At the r2SCAN+rVV10 level, interstitial oxygen in hexagonal CdSe shows a distance from the O atom to its nearest neighbour, Se (charge +1) of 1.77 Å.

At the r2SCAN+rVV10 level, initially bare diamond(100), with symmetric dimers (2×1), after adsorbing 4.0 O per nm² (1.01 nm² cell) (remark: a rebuilt layer, which a real surface needn't reach; its electronic state is in doubt; r2SCAN+rVV10's magnetism here may be an artefact; this method missed its lab check on level shifts) shows a highest occupied level of the slab (relative to vacuum) of -7.03 eV and a lowest unoccupied level of the slab (relative to vacuum) of -5.10 eV.

According to r2SCAN+rVV10, GeCl4 adsorbed on clean p(2×2)-reconstructed Si$_{0.5}$Ge$_{0.5}$(100) surface with asymmetric dimers (supercell area of 1.22 nm²) (remark: one random arrangement of the alloy) has a shortest distance from the molecule's Cl to the surface's Si of 3.25 Å.

According to ωB97X-D3(BJ), the vapor-phase conversion of RhCl(PF3)2 into RhH(SiHCl2)Cl(PF3)2 via SiH2Cl2 oxidative addition has a Hirshfeld charge on the Rh in the product of 0.08 e.

According to CCSD(T)//PBE0-D3(BJ), the gas-phase reaction B(OtBu)3 → B(OH)(OtBu)2 + Me2C=CH2 (remark: not checked against measurements) has an activation enthalpy at 298 K (one step) of 249.3 kJ/mol.

At the DFT-PBEsol level, La-doped tetragonal (P42/nmc) HfO$_2$ with La on 6.25% of cation sites and compensating vacancies on 1.56% of O sites (zero external stress, random alloy modelled by one Hf$_{30}$La$_2$O$_{63}$ SQS) (remark: the same calculation in r2SCAN+rVV10 missed its lab check; the tetragonal cell is distorted, and is tetragonal only on average) shows an energy relative to the polar Pca21 phase of 27.5 meV per formula unit.

According to ωB97M-V//PBE0-D3(BJ), the gas-phase reaction Rh(thd)(cod) + NH3 → Rh(NH2)(cod) + Hthd (cod: 1,5-cyclooctadiene, thd: 2,2,6,6-tetramethyl-3,5-heptanedionato) (remark: not checked against measurements) has a reaction enthalpy at 298 K of 181.4 kJ/mol, a Gibbs energy of reaction at 298 K and 1 bar of 163 kJ/mol, a Gibbs energy of reaction at 500 K and 1 bar of 149 kJ/mol and a Gibbs energy of reaction at 700 K and 1 bar of 134 kJ/mol.

According to harmonic transition-state theory on r2SCAN+rVV10//rev-vdW-DF2, the reaction Ni(tmeda)Cl2* + SiCl3* → Ni(tmeda)Cl* + SiCl4* on Ni-terminated δ-Ni2Si(100) (axes b < a < c) (tmeda: tetramethylethylenediamine) (remark: the same calculation in rev-vdW-DF2 missed its lab check on barriers; only an estimate, as no saddle converged; further bonds break past the saddle) has a log10 of the forward rate constant in s⁻¹ (200 °C, per site at unit coverages) of 7.5, a log10 of the forward rate constant in s⁻¹ (300 °C, per site at unit coverages) of 8.5, a log10 of the forward rate constant in s⁻¹ (400 °C, per site at unit coverages) of 9.2 and a log10 of the backward rate constant in s⁻¹ (300 °C, per site at unit coverages) of 5.8.

According to harmonic transition-state theory on rev-vdW-DF2, the reaction SiF* → F* + Si* on Mo/Si-terminated tetragonal MoSi2(110) (remark: this method missed its lab check on barriers) has a log10 of the forward rate constant in s⁻¹ (200 °C) of 4.9, a log10 of the forward rate constant in s⁻¹ (300 °C) of 6.2, a log10 of the forward rate constant in s⁻¹ (400 °C) of 7.1 and a log10 of the backward rate constant in s⁻¹ (300 °C, per site at unit coverages) of 7.4.

According to HSE06 on r2SCAN geometries, a Zn atom (bonded to 5 O; 2.67 Å from the defect) at interstitial H (charge -1; as H on metal; nearest metals In at 1.8 Å, Zn at 2.7 Å, Zn at 2.7 Å, Ga at 2.9 Å and Ga at 3.3 Å) in amorphous InGaZnO4 of low density (5.24 g/cm³) (remark: such values missed their lab check; a learned potential made the glass; usually not the lowest form at this charge) has a quadrupole coupling C_Q of ⁶⁷Zn of 12.8 MHz.

According to HSE06 ΔSCF on r2SCAN+rVV10 geometries, a C atom (in C4H10AlO; bonded to 3 H and C; one of 2 alike) of reacted AlMe2(OiPr) (split into C4H10AlClO (with Cl from the slab, with no bond to the surface) and CH3 (on Si)) on Cl–Si(100)(2×1) with one Si–Cl bond per dimer atom (θ = 0.85 nm⁻²) (remark: not checked against measurements; other products may be lower) has a core-level C 1s binding-energy shift (relative to C bonded to 3 H and C in gaseous AlMe2(OiPr)) of -0.84 eV.

According to transition-state theory on rev-vdW-DF2//r2SCAN+rVV10, methanethiol adsorbed on clean copper (111) surface (10 Pa gas pressure, 0.88 nm² cell) (remark: this method missed its lab check on desorption) has a log10 of the equilibrium fractional coverage by the intact molecule, ignoring reactions (250 °C) of -5.8.

According to DFT-HSE06, a beryllium atom occupying a gallium lattice site in β-Ga$_2$O$_3$ (4i Wyckoff site, 4 O neighbours, mean distance 1.85 Å, chemical potentials set to the elemental phases) (remark: not checked against measurements) has a formation energy with Fermi level in mid gap of 0.20 eV, a most stable charge with Fermi level in mid gap of -1 e, a formation energy with Fermi level at valence band top (charge +3) of -0.40 eV, a formation energy with Fermi level at valence band top (charge +2) of -0.23 eV, a formation energy with Fermi level at valence band top (charge +1) of 0.11 eV and a formation energy with Fermi level at valence band top (charge 0) of 1.08 eV.

According to rev-vdW-DF2, the Si-terminated CoSi$_2$(111) surface with one Si atom at 1.5 Å depth replaced by W has a height of W above the clean surface's top atoms of -1.32 Å, a displacement of W from the lattice site of 0.14 Å, a distance from W to the nearest Co of 2.31 Å, a distance from W to the nearest Si of 2.61 Å, a Bader charge of W of 0.71 e and a largest displacement of a host atom of 0.09 Å.

At the PBEsol ΔSCF on HSE06 geometries level, an N atom (bonded to 3 Si at 1.67 to 1.84 Å; 1.8 Å from the defect's centre; 1.8 Å into the amorphous Si3N4 from the interface) at a Si dangling bond (backed by two N and one O) (charge 0; spin moment 1 μB; 0.7 Å into the amorphous Si3N4 from the interface) in a stack of SiO$_2$ on the Si$_3$N$_4$ substrate (remark: atoms' shifts narrowly missed their lab check; one small model of the interface; the mean of any spin-split line) shows a core-level N 1s binding-energy shift (relative to the mean line inside the amorphous Si3N4 without the defect) of 0.13 eV.

According to r2SCAN + SOC, YPtSi (Pnma) (r2SCAN-relaxed structure, b < a < c) has a mean Fermi velocity of 5.32 ×10⁵ m/s.